First-principles data

[RPBE] (213)-twin boundary in MnP-prototype NiSi (remark: not checked against measurements): γGB = 0.669 J/m2